First-principles data

optB88-vdW predicts that C15 Laves phase TaV2 has a spin moment of Ta of 0.00 μB and a spin moment of V of 0.00 μB.
BEEF-vdW gives TaMn2 Laves phase a spin moment of Ta of 0.06 μB and a spin moment of Mn of 1.24 μB.